| compound | symmetry | case | method | remark | result | lab value |
|---|---|---|---|---|---|---|
| YMnPd2 | Fm-3m | - | r²SCAN | - | calculated band gap 0.0 eV | - |
| monoclinic PdICl | Pc | - | r2SCAN+rVV10 | - | calculated band gap 0.6 eV | - |
| Zr5NiSb3 | P63/mcm | - | r²SCAN | - | net magnetic moment 0.0 μB per atom | - |
| cubic Sr₃IrI₃ | I4₁32 | - | r2SCAN+rVV10 | - | calculated band gap 1.6 eV | - |
| trigonal GdU₂O₅F | P3̄m1 | - | r²SCAN | - | net magnetic moment 0.0 μB per atom | - |
| monoclinic BaSbP | P2₁/m | - | r2SCAN+rVV10 | - | volume 30 Å³ per atom | - |
| AgAl2Cl7 | Cc | - | HSE | - | calculated least direct gap 5.52 eV | - |
| monoclinic Tl₄Hg₃O₄ | P2/m | - | r²SCAN | - | volume 24 Å³ per atom | - |
| tetragonal As | I4/mmm | - | GGA-PBE | - | formation energy 0.2 eV per atom | As (yellow): formation enthalpy 14.6 kJ/mol, or 0.151 eV/atom (relative to gray arsenic) |
| cubic Rb₂NaTlF₆ | Fm3̄m | - | r2SCAN+rVV10 | - | formation energy -2.7 eV per atom | - |
| rhombohedral Eu₄Be₃Ge₃F₂ | R3m | - | r²SCAN | the magnetic order is undecided | largest atomic moment 6.77 μB; magnetisation 1.42 T; size of the spin polarisation at Fermi level 95 %; lead of parallel spins over the best other order 1 meV per magnetic atom | - |
| monoclinic Ba₂SnTeS₂ | Cm | - | r2SCAN+rVV10 | the crystal is unstable | energy to give off solid S 0.88 eV per S atom | - |
| tetragonal PdTl₅Pb₂ | I4/m | (001) facet | RPBE | relaxed again to a volume 12% larger than its try's | adsorption energy of H by RPBE 0.46 eV | - |
| orthorhombic LaMnNi₄ | Cmmm | - | r²SCAN | - | density 8.03 g/cm³; energy above competing phases 19 meV/atom; cohesive energy 4.55 eV/atom; states at Fermi level 0.63 per eV per atom | - |
| Co2PtAl4 | P4/mmm | - | GGA-PBE | - | largest atomic moment 0.51 μB; magnetisation 0.09 T; size of the spin polarisation at Fermi level 16 %; lead of parallel spins over the best other order 1 meV per magnetic atom | - |
| tetragonal Ni₂TeI | P4mm | double counting: fixed, kelvin: 600 | PBEsol+DMFT at 600 K with a fixed double counting, paramagnetic | - | paramagnet's gap by DMFT 0.0 eV; mass enhancement by DMFT 2.0; electronic heat capacity coefficient γ by DMFT, per formula unit 29.8 mJ/(mol K²); paramagnet's largest lasting local moment along one axis by DMFT 0.3 μB; largest instantaneous local moment along one axis by DMFT 1.02 μB | - |
| monoclinic LiAlTe₃ | Cc | - | HSE | - | calculated band gap 1.7 eV | - |
| Dion–Jacobson layered perovskite CsBa₂Nb₃O₁₀ | - | - | GGA-PBE | - | density 5.49 g/cm³; energy above competing phases -5 meV/atom; cohesive energy 6.34 eV/atom | - |
| monoclinic NaNi₂O₄ | P2/m | - | r2SCAN+U | the magnetic order is undecided | largest atomic moment 1.00 μB; magnetisation 0.00 T; lead of parallel spins over the best other order 0.0 meV per magnetic atom | - |
| orthorhombic As₂O₂S | Pmn2₁ | - | HSE | - | calculated band gap 3.5 eV | - |
| monoclinic TlAgCuF₅ | C2/c | - | r²SCAN | - | volume 15 Å³ per atom | - |
| tetragonal RbInSe₂ | I4/mcm | - | GGA-PBE | - | density 4.60 g/cm³; energy above competing phases 26 meV/atom; cohesive energy 2.98 eV/atom | - |
| rhombohedral La₂MgNiO₆ | R3̄ | element: Ni | PBEsol, harmonic | - | lowest optical phonon at Γ (negative if imaginary) by PBEsol 65 cm⁻¹; highest phonon at Γ without the LO shift by PBEsol 688 cm⁻¹; lowest phonon among the waves that double the cell (negative if imaginary) by PBEsol 67 cm⁻¹; most imaginary phonon (negative, or 0 if there is none) by PBEsol 0 cm⁻¹; top of the phonon spectrum by PBEsol 699 cm⁻¹; mean phonon frequency by PBEsol 338 cm⁻¹ | - |
| tetragonal Cs₂AgNiF₆ | P4/mmm | - | r2SCAN+U | - | formation energy -2.3 eV per atom | - |